Calculated properties

## Ni2As (Fm-3m), Ga_{As} center, doped with 12.5% gallium
DFT-HSE06 results
density of states within about 0.4 eV of the Fermi level: 0.606 states/eV per atom

## Ta4TiC5 (R-3m)
r²SCAN+SOC results
density of states within about 0.4 eV of the Fermi level: 0.296 states/eV per atom